Calculated properties

## AgLiGeS3 [P21, No. 4], (001)-plane biaxial strain: +2%
GGA-PBE results
distance from lithium to the furthest atom in its first coordination sphere: 2.553 Å
ε⊥ (normal to the (001) plane): -1.778 %

## CoMn4Li7O12 [C2, No. 5]
GGA-PBEsol results
remark: not the ground state; doubtful
distance from lithium to the furthest atom in its first coordination sphere: 2.184 Å